Computed values

Crystal & System & Functional & Shortest Mo–Mo bond [angstrom] & Mo-Mo bond length (max) [angstrom] & Molybdenum–oxygen bond distance to the adsorbate [angstrom] \\
\hline
pristine Mo(110) & surface Mo atom (bonded to 10 Mo, and to O of the adsorbate; 0.1 Å above the adsorbate-free surface's top heavy atom; one of 2 alike) beside intact adsorbed iPrOH, 0.89 nm⁻² coverage & r2SCAN+rVV10 & 2.67 & 3.18 & 2.38 \\